Simulation summary

Si₃C₅, 2D form by PBE (remark: doubtful) -> ionization energy 4.83 eV
KAgH₂O₂ [Pm] by PBEsol -> formation enthalpy -0.90 eV atom⁻¹